Computed values

According to PET-OMAD-S (machine-learned potential), TiW in #65 has a bulk modulus of 185 GPa.
At the PBEsol level, Mg$_2$Ge$_2$As$_3$P in #5 shows a bulk modulus of 59 GPa.
According to r²SCAN, InGaAlBAs$_3$N in #1 has a bulk modulus of 95 GPa.
At the PBEsol level, Zr$_2$PtPdGa$_2$ in #187 shows a bulk modulus of 155 GPa.
According to rVV10, GeIBr$_2$ in #12 has a bulk modulus of 11 GPa.
At the PET-OMat-S (machine-learned potential) level, V3Zn in P4/mmm shows a bulk modulus of 149 GPa.
At the HSE06 level, Sc$_2$Te in #139 shows a bulk modulus of 77 GPa.
At the MACE-MPA-0 (machine-learned potential) level, Cd$_2$La$_2$CuAgP$_4$ in #8 shows a bulk modulus of 76 GPa.
At the PBEsol level, Ti$_5$NbC$_3$N$_3$ in #156 shows a bulk modulus of 290 GPa.
At the HSE06 level, MnAg$_2$ in #129 (remark: not the ground state; doubtful) shows a bulk modulus of 76 GPa.
According to Stillinger-Weber (force field), Cd2Zn4SeS5 in P1 has a bulk modulus of 73 GPa.
At the HSE03+SOC level, SrCaZr$_2$O$_6$ in #44 shows a bulk modulus of 164 GPa.